HSE06 ΔSCF on r²SCAN+rVV10 geometries run on amorphous SiO2 with 4.1 OH per nm², surface O atom (bonded to Si, and to Zr of the adsorbate; 0.5 Å below the adsorbate-free surface's top heavy atom; one of 2 alike) beside the adsorbed product of the step O-H* + O-ZrCl3* → (O)2ZrCl2* + HCl (earlier: ZrCl4 binds at O-H and loses Cl as HCl), coverage 0.69 per nm² (remark: its lab check passed, but had no case like this; one small patch, and a learned potential made the glass; the surface is metastable, as it has a lower form; the product may have lower forms) finished: binding energy Eb of the oxygen 1s level with respect to the vacuum level of the surface without adsorbates (calibrated to one measured line) = 537.52 eV, O 1s BE shift from the substrate signal = -0.65 eV